DD-PBE0 + transition-state theory with r²SCAN prefactors predicts that H_i in a-In-Ga-O (In:Ga = 3:1) (180-atom model no. 8) (remark: a learned potential made the glass; the activation energy is too high, to judge by measurements) has a base-10 logarithm of the defect diffusivity in cm²/s at 100 °C in the +1 charge state of -21.8, a base-10 logarithm of the defect diffusivity in cm²/s at 200 °C in the +1 charge state of -17.5, a base-10 logarithm of the defect diffusivity in cm²/s at 300 °C in the +1 charge state of -14.7 and a base-10 logarithm of the defect diffusivity in cm²/s at 400 °C in the +1 charge state of -12.8.

HSE06 gives the hydrogen–hydrogen complex (Hᵢ–Hᵢ) in h-BN (P6₃/mmc) (at the measured lattice, charge -1, spin 1/2, about C2h symmetry, nucleus: B with 1 H at 1.41 Å and 3 N at 1.49 to 1.50 Å, 1.41 Å from the atom with the most spin, mean of 2 alike) (remark: this charge is never the stable one; in a test radical the isotropic part was over 25% off the all-electron value) a ¹¹B isotropic HFCC of 49.9 MHz and a b(¹¹B) (A∥ = a + 2b) of 17.0 MHz.

ωB97M-V/C-PCM//B3LYP-D4 gives the aqueous reaction of water with the Sc₂O₃ model cluster Sc(OH)₂(H₂O)-OSc(OH)₂(H₂O) that breaks the Sc–O bond (hydrolysis in pure water, 3 additional explicit water molecules) (remark: this method missed its lab check; the change with temperature is unreliable; the metal has fewer neighbors than in many solids, so may react far more easily than its film; the metal may hold too few waters; ωB97M-V's barriers on metals are below measured ones; forms with a further bridge, which can be much lower, were left out) a base-10 logarithm of the per-bond Eyring rate (s⁻¹) in neat water at 80 °C of 5.7 and a base-10 logarithm of the per-bond Eyring rate (s⁻¹) in neat water at 160 °C of 6.9.

RPA@PBEsol//r²SCAN+rVV10 predicts that H₂O on β-Si₃N₄(0001) with 6.0 Cl and 6.0 NH per nm² (molecular adsorption, coverage 0.67 nm⁻²) (remark: not checked against measurements; at best metastable, as a reacted form is lower in r2SCAN+rVV10) has an adsorption energy E_ads (negative = exothermic) of -0.11 eV.

HSE06 gives an O atom (bonded to 2 Si at 1.61 to 1.63 Å with an angle of 170°; 1.4 Å into the amorphous SiO2 from the interface) in a stack of amorphous SiO2 on β-Ga2O3(-201) (remark: one small model of the interface) a ground-state intrinsic atomic orbital (IAO) charge on the oxygen atom of -0.90 e.

r²SCAN-D4//ωB97X-D3(BJ) gives the gas-phase reaction MoH2Cp2 + Si(OH)(NH2)3 → MoH(OSi(NH2)3)Cp2 + H2 (second reactant: a molecular model of a silanol on nitride; surface modeled: silicon nitride) (remark: not checked against measurements) a ΔH‡ (298 K, singlet path, vs. separated reactants) of 183.4 kJ/mol.

harmonic transition-state theory on rev-vdW-DF2 gives the reaction SiBr* → Br* + Si* on Si/Ti-terminated C54-TiSi2(131) (axes a < b < c) (remark: this method missed its lab check on barriers) a log10 k_fwd (s⁻¹) at 200 °C of 11.3, a log10 k_fwd (s⁻¹) at 300 °C of 11.5, a log10 k_fwd (s⁻¹) at 400 °C of 11.7 and a log10 of the reverse rate constant in s⁻¹ at 300 °C, per site at unit coverages of -0.4.

DD-r²SCAN predicts that the carbon–carbon complex (C_O–C_O) in β-Ga₂O₃ (C2/m) (lowest-energy configuration for each charge state) (remark: the supercell may bias an open shell's anisotropy; not checked against measurements) has a slope of defect formation energy vs. (001) biaxial tensile strain, charge state +1, Fermi level at VBM of -50 meV/% and a strain coefficient of the formation energy for uniaxial stress along [100], tension positive, charge state q = +1, E_F = VBM of 42 meV/%.

r²SCAN+rVV10 predicts that a 6-atom Ru cluster on bare NiAl(110) (lowest flat-lying form) has a shortest Ru-Ru internuclear distance in the cluster of 2.38 Å, a minimum distance to surface Ni atoms of 2.42 Å, a net atomic charge summed over the cluster, Bader method of -3.04 e, a Hirshfeld-partitioned net spin moment on the supported cluster of 0.0 μ_B and an adhesion energy relative to the free cluster frozen in its supported geometry (positive = bound) of 15.03 eV.

DD-PBE0 + transition-state theory with r²SCAN prefactors gives interstitial H in amorphous In-Ga-Zn oxide (In:Ga:Zn = 2:2:1) (168-atom sample no. 5) (remark: a learned potential made the glass; the activation energy is too high, to judge by measurements) an E_a(D) of the defect (q = +1, 100–400 °C) of 1.33 eV and a log₁₀(D₀ / cm² s⁻¹) for charge state +1, 100–400 °C of -0.7.

harmonic transition-state theory on optB88-vdW//rev-vdW-DF2 predicts that the reaction MoCp(CO)2(NO)* → Mo(cyclo[CCHCHCHCH])(CO)2(NO)* + H* on Mo(110) precovered with 1.1 (Cp) per nm² (cell cross-section 1.75 nm^2) (remark: the same calculation in rev-vdW-DF2 missed its lab check on clean surfaces' barriers; it may split as it lands; the barrier may be too high, as the path starts above the reactants' lowest state; may be too fast, as any rise to the separated fragments isn't counted) has a log10 k_fwd (s⁻¹) at 200 °C of -9.9, a log10 k_fwd (s⁻¹) at 300 °C of -6.0 and a log10 k_fwd (s⁻¹) at 400 °C of -3.2.

RPBE//rev-vdW-DF2 predicts that the reaction Hf(N(CH3)2)(NH3)* → Hf(N(CH3)2)* + NH3* on Hf/N-terminated HfN(100) (remark: the program warned about an electronic state) has an activation energy from the adsorbed reactant of 1.03 eV.

r²SCAN on r²SCAN+rVV10 geometries predicts that a Ru atom (in C8H8O2Ru; bonded to 6 C, and to O of the surface) of the adsorbed product of the step Ru(chd)(CO)3 → Ru(chd)(CO)2* + CO (chd = 1,3-cyclohexadiene) on hydroxylated (0001) surface of α-Al₂O₃ with a bridging OH density of 15.3 nm⁻² (coverage = 0.73/nm2) (remark: the product may have lower forms) has a Bader atomic charge q(Ru) in the electronic ground state of 0.74 e, a Bader charge on Ru in the core-hole state, including the charge of the hole of 0.42 e and a gain in QTAIM electron population of the adsorbate due to the core hole (exaggerates the charge transfer) of 0.15.

PBEsol ΔSCF on r²SCAN+rVV10 geometries gives an O atom (bonded to Ru, and to 2 Rh of the surface; one of 2 alike) of intact adsorbed RuO4 on bare Rh(111) slab (coverage = 1.01/nm2) (remark: not checked against measurements; partly dissociated, with a bond stretched by over 18%; at best metastable, as a reacted form is lower) a ΔBE(O 1s) vs. O bonded to Ru in RuO₄(g) (adsorbate-free surface work function Φ added) of -4.19 eV.

HSE06 gives the boron–gold complex (B_Si–Au_Si) in diamond cubic Si (Fd3̄m) (charge +1, spin 1/2, about C3v symmetry, nucleus: B with 3 Si at 2.06 Å and 1 Au at 2.23 Å, part of the defect and with the most spin) (remark: sensitive to the k-mesh; in a test radical the isotropic part was over 25% off the all-electron value) a boron-11 hyperfine tensor eigenvalue closest to zero of 6.45 MHz, a principal ¹¹B hyperfine coupling constant with the second-largest absolute value of 6.45 MHz, a largest-magnitude principal value of the ¹¹B hyperfine tensor of 59.0 MHz and a part of the ¹¹B hyperfine constant a_iso due to core-electron spin polarization of -24.5 MHz.

rev-vdW-DF2 predicts that CO adsorbed on the Ni/Si termination of NiSi(111) has a ΔZPE_ads of 0.06 eV, an adsorbate net charge from Bader charge analysis of -0.80 e, a work-function difference between the surface with and without the adsorbate, one adsorbate per 1.16 nm² of 0.24 eV and a maximum harmonic vibrational wavenumber of the adsorbate of 1775 1/cm.

ωB97M-V//r²SCAN+rVV10 predicts that the reaction [C2H3O2]* + Hf(NMe2)4 → NMe2* + [C2H3O2]Hf(NMe2)3 (Hf(NMe2)4 = tetrakis(dimethylamido)hafnium) at a full inhibitor layer of acetic acid (bound by AcOH + OH* → C2H3O2* + H2O; 3.4 per nm²) on a-SiO₂ with a surface OH coverage of 4.1 per nm² (simulation cell cross-section 1.45 nm²) (remark: not checked against measurements; from a constrained structure, not a true saddle; one patch of a glass that a learned potential made; the slab has a lower form) has a transition-state energy relative to the separated reactants of -1.18 eV and an activation barrier from the adsorbed state of 0.00 eV.

LC-ωPBE-D3(BJ)/SMD//B3LYP-D4 with no outer waters predicts that the aqueous conversion of [Bi(NO3)(H2O)7]²⁺ (square antiprismatic, singlet, ligand bound by 1 O) to [Bi(NO3)(H2O)5]²⁺ (pentagonal bipyramidal, singlet, ligand bound by 2 O) (balanced by liquid water; ligand, in any protonation state: nitrate) (remark: not checked against measurements) has a standard free energy change ΔG° at 25 °C of 0.6 kJ/mol.

HSE06 on r²SCAN geometries gives a Ga atom (neighbours O at 1.80, 1.86 and 1.92 Å; nearest metal Ga at 2.78 Å; 2.54 Å from the defect) with the most spin in its sphere at an O vacancy holding one H (charge 0; as H on metal; the missing O was bonded to 1 In, 1 Ga and 1 Zn; nearest metals In at 2.0 Å, Zn at 2.1 Å, Ga at 2.5 Å, Ga at 3.2 Å and Zn at 3.5 Å) in amorphous oxide with a metal composition of In:Ga:Zn = 1:2:1 (remark: a learned potential made the glass; this form is never the stable one in HSE06) a s-orbital spin population in the atom's PAW sphere of 0.071 electrons, a p-projected spin density integrated over the atomic PAW sphere of 0.103 electrons and a d contribution to the atomic spin moment inside the PAW sphere of 0.018 electrons.

transition-state theory on HSE06-D3(BJ)//r²SCAN+rVV10 gives the reaction O-H* + Ru(tmm)(CO)3 → O-Ru(CO)3(tmm·H)* (Ru(tmm)(CO)3 = tricarbonyl(trimethylenemethane)ruthenium) at a full inhibitor layer of butylphosphonic acid (bound by BuPO3H2 + OH* → PC4H10O3* + H2O; 3.3 per nm²) on a-HfO₂ with a surface OH coverage of 6.7 per nm² (at a gas pressure of 10 Pa, in a 1.19 nm² simulation cell) (remark: not checked against measurements; a higher saddle may lie on the way; from a constrained structure, not a true saddle; one patch of a glass that a learned potential made; with estimated vibrations) a log10 of the first-order rate constant for reaction of the adsorbed species, in s⁻¹, at 250 °C of -15.2.

PBE0-D3(BJ) gives the gas-phase reaction Mo((CH3)3CN)2(N(CH3)2)2 → Mo((CH3)3CN)(N(CH3)2)2 + (CH3)3CN (remark: not checked against measurements; a ground state's spin is unsure; a species has a lower, rearranged form) an enthalpy of reaction at 298 K of 473.3 kJ/mol and a ΔS_rxn (298 K, 1 bar) of 195 J/(mol K).

RPBE//rev-vdW-DF2 gives the reaction COH* → OH* + C* on N-terminated ε-TaN(10-11) (remark: not checked against measurements) a reaction energy for separately adsorbed reactants and products of -1.12 eV.

HSE06 predicts that a missing silicon atom near the interface of pseudomorphic Si₀.₇₅Ge₀.₂₅ on Si(001) (in the Si₀.₇₅Ge₀.₂₅, 7.6 Å away from interface 1, site bonded to 1 germanium and 3 silicon atoms) (remark: one site in one model; this method missed its lab check; includes rebonding) has a defect level above the Si₀.₇₅Ge₀.₂₅ VBM for a change of charge from -1 to -2 with atoms frozen in the initial-state geometry of 1.00 eV, a relaxation energy after the vertical transition from charge -1 to -2 of 0.25 eV, a defect level above the Si₀.₇₅Ge₀.₂₅ VBM for a change of charge from -2 to -1 with atoms frozen in the initial-state geometry of 0.48 eV, a relaxation energy after the vertical transition from charge -2 to -1 of 0.27 eV and a configuration coordinate displacement ΔQ for the -1/-2 transition of 7.1 amu^½ Å.

r²SCAN+rVV10//rev-vdW-DF2 predicts that acac adlayer on mixed Al/Sc-terminated Al₃Sc(111) (1.16 nm² cell, acac: acetylacetonate) (remark: not checked against measurements; the surface itself rearranges; at best metastable in rev-vdW-DF2; a forced packing, past saturation; may be too high, as it was run without spin) has a Ē_f per adsorbate (θ = 4.3 nm⁻², zero of energy: CH₄(g), H₂O(g), H₂(g)) of 4.62 eV.